{"compound": "the reaction Ru(C2H4)Cl3* → RuCl3* + C2H4* on Ru(0001)", "method": "rev-vdW-DF2", "remark": "this method missed its lab check; further bonds break past the saddle", "activation barrier from the adsorbed reactant [eV]": 0.55}
{"compound": "SiH₂Cl* → SiH₂* + Cl* on Rh(211)", "method": "RPBE//rev-vdW-DF2", "remark": "a bond is so stretched that an adsorbate may be little more than its pieces", "activation barrier from the adsorbed reactant [eV]": 0.06}
{"compound": "the reaction SiH* → H* + Si* on Si-terminated C54-TiSi2(111)", "method": "r2SCAN+rVV10//rev-vdW-DF2", "remark": "the same calculation in rev-vdW-DF2 missed its lab check", "activation barrier from the adsorbed reactant [eV]": 0.41}
{"compound": "TaBr₃* → TaBr₂* + Br* on the N-terminated ε-TaN(10-11) surface", "method": "RPBE//rev-vdW-DF2", "activation barrier from the adsorbed reactant [eV]": 0.18}